LAK on r²SCAN geometries run on low-density amorphous structure of InGaZnO4 at 4.75 grams per cubic centimetre, Ga atom (bonded to 4 O; 3.52 Å from the defect) at interstitial H (charge -1; as H on metal; nearest metals In at 1.9 Å, Zn at 1.9 Å, In at 2.3 Å, Ga at 3.1 Å and In at 3.3 Å) (remark: such values missed their lab check; a learned potential made the glass; usually not the lowest form at this charge; includes a lasting rearrangement of the glass) finished: ⁷¹Ga QCC (C_Q) = 8.3 MHz